Simulation summary

* AgAuO4Sr2 (space group C2/m), neutral F interstitial, periodic cell with 24 atoms: r²SCAN (remark: doubtful: the moment doesn't fit the electron count, so bands are partly filled on this k-mesh) net spin moment of the cell 0.634 μB, largest spin moment on one atom 0.084 μB
* AsLiO4Rb2 (space group Cmc2_1), O-site F (site 3 of 3), substitution level 1/24: LDA net spin moment of the cell 1 μB, largest spin moment on one atom 0.221 μB
* GeI2 (space group R-3m), Te substituting for I (site 2 of 3), 16.7% Te: optPBE-vdW (remark: doubtful) net spin moment of the cell 0.277 μB, largest spin moment on one atom 0.065 μB
* SrPbCdO2Cl2 (space group Cm), neutral Cd vacancy, 28-atom cell: r²SCAN net spin moment of the cell 2 μB, largest spin moment on one atom 0.571 μB
* O5TaV (space group P4/nmm), neutral vacant vanadium site, periodic cell with 28 atoms: GGA-PBEsol net spin moment of the cell 5 μB
* chalcopyrite AgAlTe2, Ag-site Cr, substitution level 1/8: GGA-PBEsol net spin moment of the cell 5 μB, largest spin moment on one atom 4.031 μB
* Bi2Sb2Se3Te3, neutral Bi-on-Te antisite (3-fold site) in a sheet, periodic cell with 20 atoms: LAK net spin moment of the cell 1 μB, largest spin moment on one atom 0.322 μB
* B2Ba2O6Sr (space group R-3m), B-site Zn, substitution level 1/8: MS1 net spin moment of the cell 1 μB, largest spin moment on one atom 0.186 μB
* Ag6GeO8S (space group I4_1/amd), Ag-site Te (5-fold site), substitution level 1/12: r2SCAN+D3(BJ)-ATM net spin moment of the cell 1 μB, largest spin moment on one atom 0.181 μB
* CdBiS2Cl (space group C2/m), Te substituting for Cl, 1 in 6: PBEsol+D3(BJ) net spin moment of the cell 1 μB, largest spin moment on one atom 0.772 μB
* AgSe2O5 (space group P-1), Cd substituting for Ag, 1 in 4: rVV10 (remark: doubtful) net spin moment of the cell 1 μB, largest spin moment on one atom 0.299 μB
* In8PAs6Sb (space group Cm), Ti substituting for In (site 8 of 8), 1 in 16: r²SCAN net spin moment of the cell 0.926 μB, largest spin moment on one atom 0.785 μB
* N8Sc7Y (space group P4/mmm), N-site C (site 3 of 5), C doping level: 6.25%: vdW-DF2 (remark: doubtful) net spin moment of the cell 0.123 μB, largest spin moment on one atom 0.029 μB
* AgPSr (space group P6_3/mmc), P-site Ge, substitution level 1/8: r²SCAN (remark: doubtful: the moment doesn't fit the electron count, so bands are partly filled on this k-mesh) net spin moment of the cell 0.548 μB, largest spin moment on one atom 0.088 μB
* CdCrF6 (space group R-3), Cd-site Bi, substitution level 1/4: r²SCAN net spin moment of the cell 9 μB, largest spin moment on one atom 1.999 μB
* La3NbO7 (space group Cmcm), La-site Ca (4-fold site), Ca doping level: 16.7%: GGA-PBEsol net spin moment of the cell 1 μB, largest spin moment on one atom 0.141 μB
* CeN (space group Fm-3m), neutral Ce vacancy, 32-atom cell: HSE (remark: doubtful: the cells may be in different spin or electronic states, so their differences needn't come from the stated change) net spin moment of the cell 11.9 μB
* beta-Al2O5Ti, Ti-site Ta, substitution level 1/6: MS-B86bl (remark: doubtful) net spin moment of the cell 0.082 μB, largest spin moment on one atom 0.202 μB
* Br6ReTl2 (space group C2/m), Br-site Se (site 1 of 2), substitution level 1/24: rVV10 (remark: not the ground state; doubtful: the moment doesn't fit the electron count, so bands are partly filled on this k-mesh) net spin moment of the cell 10.77 μB, largest spin moment on one atom 2.022 μB
* AgCuGeHgS4 (space group I-4), Cu-site Pt, substitution level 1/4: BLYP (remark: doubtful) net spin moment of the cell 0.209 μB, largest spin moment on one atom 0.081 μB
* AgCNO (space group R-3), Ag-site Co, Co doping level: 8.33%: r²SCAN net spin moment of the cell 2 μB, largest spin moment on one atom 1.851 μB
* AtCoO6Ra (space group P312), neutral At self-interstitial, periodic cell with 27 atoms: GGA-PBEsol (remark: doubtful: the moment doesn't fit the electron count, so bands are partly filled on this k-mesh) net spin moment of the cell 0.626 μB, largest spin moment on one atom 0.078 μB
* CdCo3N (space group Pm-3m), N-site O, O doping level: 25%: HSE net spin moment of the cell 15.67 μB, largest spin moment on one atom 1.415 μB
* Fe3ZnC (space group Pm-3m), Au substituting for Zn, 1 in 8: GGA-PBEsol (remark: doubtful) net spin moment of the cell 33.55 μB
* Cl6K2LiSc (space group I4/m), K-site Ba, substitution level 1/10: SCAN+rVV10 net spin moment of the cell 0.999 μB, largest spin moment on one atom 0.192 μB
* anti-Ruddlesden-Popper I2Na4O, I-site Se, substitution level 1/10: r2SCAN+D3(BJ) net spin moment of the cell 1 μB, largest spin moment on one atom 0.215 μB
* B3 MgSe, Mg-site Hf, substitution level 1/27: LDA (remark: doubtful: the moment doesn't fit the electron count, so bands are partly filled on this k-mesh) net spin moment of the cell 1.736 μB, largest spin moment on one atom 0.823 μB
* AlMnPtTi (space group F-43m), Pt-site Ir, substitution level 1/8: r²SCAN (remark: doubtful) net spin moment of the cell 5 μB
* Al5Ga3N7P (space group P3m1), Al-site Cd (site 1 of 5), substitution level 1/15: r²SCAN (remark: doubtful) net spin moment of the cell 0.120 μB, largest spin moment on one atom 0.026 μB
* Bi2SiO5 (space group Cmc21), Sb substituting for Si, 1 in 4: LDA net spin moment of the cell 0.937 μB, largest spin moment on one atom 0.170 μB
* GaInN4Sc2 (space group R3m), neutral vacant Ga site, periodic cell with 32 atoms: r2SCAN+D3(BJ)-ATM (remark: doubtful: the moment doesn't fit the electron count, so bands are partly filled on this k-mesh) net spin moment of the cell 2.389 μB, largest spin moment on one atom 0.528 μB
* AsIn6P3Sb2 (space group Pm), neutral vacant In site (site 4 of 6), periodic cell with 24 atoms: r²SCAN (remark: doubtful) net spin moment of the cell 0.045 μB, largest spin moment on one atom 0.013 μB